DFT results

Formula  Space group  Case  Theory  Remark  Result
hydroxylated m-HfO2(001) at a bridging OH coverage of 7.6 nm⁻²  -  Cl atom (bonded to Cl) of intact adsorbed Cl2, at a coverage of 0.95/nm²  r2SCAN ΔSCF on r2SCAN+rVV10 geometries  not checked against measurements; less sure, as electrons probably drifted into a level that the hole pulls down  Cl 2p3/2 core-level shift with respect to Cl bound to another Cl in gaseous Cl2 -3.29 eV; Cl 2p3/2 final-state shift with respect to Cl bound to Cl in gas-phase Cl2 -2.52 eV
MgZnO2 (Pmc2₁) with W replacing 3.12% of the Mg atoms, a dopant density of 6.6×10²⁰ cm⁻³  -  ordered alloy host, neutral dopants in a periodic supercell, lattice fixed at undoped r2SCAN values, Cs site, without spin-orbit coupling  TASK on r2SCAN geometries  not checked against measurements; another form is close in energy, and other methods may prefer it  doping-induced shift of the lowest level of the split valence band edge (majority spin) -0.082 eV; weight of the valence band maximum (VBM) state in its lowest split level, majority spin 32 %; shift of the second-lowest majority-spin VBM-derived level upon doping 0.033 eV; spectral weight of the second-lowest-energy component of the split valence band maximum in the majority-spin channel 56 %
acetylacetone (enol) adsorbed on GaN(10-10), with one OH on each top Ga and one H on each top N  -  associative (non-dissociative) adsorption at 1.01 nm⁻²  r2SCAN+rVV10  -  q_ads (Bader, net) 0.01 e; change in vacuum level on adsorption -0.74 eV
intermediate of the gas-phase ligand exchange Ir(Me-amd)(CO)2 + Si2H6 → IrH(CO)2 + CH3NC(CH3)N(CH3)SiH2SiH3  -  singlet, whose only reacting bonds are the old Ir-N and the new Ir-H; Me-amd: N,N'-dimethylacetamidinate  r2SCAN-D4//ωB97X-D3(BJ)  not checked against measurements  ΔH_298 with respect to the isolated reactants -63.4 kJ/mol
AlH(CH3)2_ad on the IrAl(110) facet terminated by both Al and Ir and already bearing CH2CHCH2 at a surface density of 2.9 nm⁻²  -  periodic surface cell of 1.02 square nanometres  optB88-vdW//rev-vdW-DF2  the same calculation in rev-vdW-DF2 missed its lab check on clean surfaces; a bond is so stretched that an adsorbate may be little more than its pieces; it may split as it lands  change in E_ads with respect to the pristine surface (positive = less strongly bound) -0.03 eV
alpha-Al2O3  R-3c  N on O's site next to interstitial Cu, charge +3, spin 3/2, about C1 symmetry, nucleus: O with 4 Al at 1.85 to 1.98 Å, 2.58 Å from the atom with the most spin  r2SCAN on HSE06 geometries  in a test radical the isotropic part was over 25% off the all-electron value  ¹⁷O isotropic hyperfine coupling constant -5.78 MHz; ¹⁷O anisotropic HFCC A_aniso (A∥ = A_iso + 2A_aniso) -3.83 MHz
rutile O2Ti  P4_2/mnm, #136  Pt atom occupying a Ti lattice site, charge +1, spin 1/2, about C1 symmetry, nucleus: O with 3 Ti at 1.92 to 2.05 Å, 2.77 Å from the atom with the most spin  r2SCAN on HSE06 geometries  in a test radical the isotropic part was over 25% off the all-electron value  ¹⁷O isotropic hyperfine coupling constant -2.38 MHz; ¹⁷O anisotropic HFCC A_aniso (A∥ = A_iso + 2A_aniso) -2.87 MHz
non-crystalline HfF4  -  ligand transfer F* + SnCl4 → Cl* + SnFCl3, which hands Cl to a top Hf atom (originally bonded to 6 F), in-plane supercell area: 1.39 nm2  transition-state theory on r2SCAN+rVV10  this method missed its lab check on barriers; a higher saddle may lie on the way; a lower path may exist; one site of one small amorphous model; the products lie above the transition state  log10 of the rate per vacant site in s⁻¹ for barrier crossing from the gas phase, 1 Torr and 250 °C 4.0; log10 of the rate per vacant site in s⁻¹ for barrier crossing from the gas phase, 1 Torr and 350 °C 3.3; log10 of the surface reaction rate constant in s⁻¹ at 150 °C, from the adsorbed state 7.9; log10 of the surface reaction rate constant in s⁻¹ at 250 °C, from the adsorbed state 8.7; log10 of the surface reaction rate constant in s⁻¹ at 350 °C, from the adsorbed state 9.3